Computed values

Crystal & Symmetry & Case & Method & Remark & Result & lab value \\
\hline
CdHgSTe & R3m & at 1.5 GPa & GGA-PBEsol & - & atomic volume 28.7 Å³ per atom & - \\
LuYTa$_2$O$_8$ (lutetium yttrium tantalum oxide) & P2 & - & GGA-PBE & - & calculated smallest direct gap 4.436 eV & - \\
La$_2$ScAlO$_6$ (lanthanum scandium aluminum oxide) & P4/mmm & - & optB86b-vdW & - & electron effective mass 0.64 m0 & - \\
Ba$_3$HfTi$_2$O$_9$ (barium hafnium titanium oxide) & Cmm2 & - & GGA-PBEsol & - & electron effective mass 0.63 m0 & - \\
ScCu$_2$GaO$_4$ (scandium copper gallium oxide) & P2/m & - & GGA-PBE & - & calculated smallest direct gap 1.428 eV & - \\
ScAlO3 perovskite & Pnma & +1.2% biaxial strain in the (001) plane & GGA-PBE & - & longest Al bond length in the first coordination shell 1.960 Å; lattice strain perpendicular to the (001) planes -0.794 % & - \\
Sr2MnFeO6 & P4/mmm & -1.6% biaxial strain in the (100) plane & GGA-PBEsol & - & N(E) within ~0.2 eV of E$_F$ 0.325 states/eV per atom; spin polarization near the Fermi level 28.08 %; maximum site-projected spin moment 2.740 μ_B; E(ε) − E(0) 6.784 meV/atom; average in-plane stress (σ$_{xx}$ + σ$_{yy}$)/2 (tensile > 0) -5.967 GPa & - \\
W$_2$MoSi$_6$ (tungsten molybdenum silicide) & C2/m & +1% biaxial strain in (010), no Poisson relaxation & rev-vdW-DF2 & - & N(E) within ~0.2 eV of E$_F$ 0.093 states/eV per atom & - \\
CsO3Cl & R3m & - & GW (G0W0 from PBE) & doubtful: the step to a band edge, which was taken from another method's bands, may not hold here & calculated band gap E$_g$ 8.66 eV & - \\
orthorhombic LaScO3 & Pnma & - & GGA-PBE & - & enthalpy of formation -3.54 eV/atom & - \\
AuInCl$_4$ (gold indium chloride) & C2/m & at a pressure of 2 GPa & LDA (VWN) & - & calculated band gap E$_g$ 0.72 eV & - \\
PdSeO$_4$ & C2/c & +2.4% shear, axes [100] and [010] & PET-OMat-S (machine-learned potential) & - & E(ε) − E(0) 0.670 meV/atom; shearing stress (τ) 0.516 GPa & - \\
W$_4$S$_5$Se$_3$ & Pm & +1% (001) biaxial strain & PBE+D3(BJ) & - & atomic volume 18.6 Å³ per atom & - \\
GeSi2 & Cm & at 6 GPa & GGA-PBE & - & longest Si bond length in the first coordination shell 2.384 Å; ΔV/V$_0$ -6.313 % & - \\
GeSi$_5$N$_8$ & Pm & -1.5% (001) biaxial strain & MACE-MPA-0 (machine-learned potential) & - & atomic volume 10.7 Å³ per atom & - \\
ScGe$_2$SbTe$_5$ & P3m1 & -2.4% (0001) biaxial strain & rVV10 & - & unit-cell parameter a 4.181 Å; c-axis length 17.62 Å; mass density 5.913 g/cm^3; average nearest-neighbor distance 2.937 Å; minimum first-shell distance around Te 2.903 Å; longest Te bond length in the first coordination shell 3.152 Å & - \\
GeSiO$_4$ & F$\bar{4}$3m & - & B3LYP & - & calculated smallest direct gap 6.019 eV & - \\
Sc4GaB2N7 & Cm & - & PET-OMat-S (machine-learned potential) & - & atomic volume 11.7 Å³ per atom & - \\
HfZrSiGe & Pmm2 & - & PET-OMAD-S (machine-learned potential) & - & lowest zone-center optical phonon frequency (negative if imaginary) -59.46 cm^-1 & - \\
wurtzite HgSe & P63mc & - & r²SCAN & - & m.p. 880.9 K & HgSe (zincblende, F-43m): melting point 798 °C \\
GaAlAsSb & R3m & +1.6% biaxial strain in the (0001) plane & GW (G0W0 from PBE) & - & calculated band gap E$_g$ 0.81 eV & - \\
W$_3$TaSe$_3$Te$_5$ & Pm & - & PET-OMat-S (machine-learned potential) & doubtful: it includes the strain energy of another functional's geometry & enthalpy of formation -0.27 eV/atom & - \\
L12 Pd$_3$Fe & - & - & GGA-PBEsol & - & atomic volume 14.0 Å³ per atom & - \\
6H-SiC & - & +1% (10$\bar{1}$0) biaxial strain & GGA-PBE & - & calculated smallest direct gap 3.107 eV & unstrained SiC (3C, F-43m): smallest direct gap 6.0 eV (298 K) \\
Cs$_2$SnSiO$_4$ & P$\bar{3}$m1 & - & GGA-PBEsol & - & N(E) within ~0.2 eV of E$_F$ 0.354 states/eV per atom & - \\
HfZr6CN6 & Cm & - & PET-MAD-S 1.6 (machine-learned potential) & - & arithmetic mean of the Voigt and Reuss shear moduli 141.6 GPa; isotropic Young's modulus in the Voigt–Reuss–Hill (VRH) scheme 346.2 GPa & - \\
intermetallic CuSnAl & Fmmm & - & GGA-PBEsol & - & enthalpy of formation 0.00 eV/atom & - \\
Mo3SnS4Se4 & Pmm2 & - & GFN1-xTB (tight binding) & doubtful: it relaxed to a cell whose proportions differ from the given one's by over 8% & N(E) within ~0.4 eV of E$_F$ 0.288 states/eV per atom; arithmetic mean of the Voigt and Reuss shear moduli 16.88 GPa; isotropic Young's modulus in the Voigt–Reuss–Hill (VRH) scheme 45.47 GPa & - \\
ScBAs$_2$ & P3m1 & - & DFT-LDA & - & D(E$_F$) 0.628 states/eV per atom; average Fermi velocity 2.579 10⁵ m/s & - \\
Co3PtGeSi3 & Pm & on the lattice of Co3NiGeSi3 & GGA-PBEsol & - & average nearest-neighbor distance 2.251 Å; mean bond length between the Pt site and its 10 nearest neighbours 2.538 Å & - \\
intermetallic Ni$_2$AgSn & Fm$\bar{3}$m & [111] axis strained by +3%, remaining dimensions unchanged & GGA-PBEsol & - & average nearest-neighbor distance 2.641 Å; minimum first-shell distance around Sn 2.637 Å; longest Sn bond length in the first coordination shell 2.739 Å & - \\
intermetallic RuRhAl & P3m1 & - & GGA-PBEsol & - & mass density 9.447 g/cm^3; average nearest-neighbor distance 2.588 Å; unit-cell parameter a 2.736 Å; c-axis length 6.262 Å; mean bond length between the Ru site and its 12 nearest neighbours 2.687 Å & - \\